DFT results

GGA-PBEsol predicts that a neutral Sn-on-Ge antisite in Sn3GeSi2 in Cm (36-atom cell) has a DOS within ~0.4 eV of EF of 0.091 states/eV per atom.